Calculated properties

formula & system & method & remark & length of its Hf-O bond to the surface (before the kick) [Å] & mean length of its Hf-F bonds to the surface (before the kick) [Å] & Hf-F bond length within the group (before the kick) [Å] & total Bader charge of the group (before the kick) [e] & Bader charge of the kicked Hf (before the kick) [e] & mean Bader charge of the F bonded to it (before the kick) [e] \\
\hline
initially bare amorphous HfO2, then modified (O replaced by 2 F: 7.5 per nm²) & recoil ejection of HfF from the surface, kick along the outward normal to the group HfF as a whole, which has 1 Hf-O and 5 Hf-F bonds to the surface and whose Hf lies 2.21 Å below the highest atom, 1.19 nm² cell at 0 K & r2SCAN meta-GGA & a learned potential made the glass & 2.10 & 2.12 & 1.88 & 2.15 & 2.80 & -0.74 \\